DFT results

With r2SCAN meta-GGA, we obtain for monoclinic Cu2 Hf1 S2 Se1 in C2/m an energy above hull of 18 meV/atom, a cohesive energy of 4.73 eV/atom, a density of 6.25 g/cm³ and a formation energy with spin-orbit coupling of -0.962 eV/atom.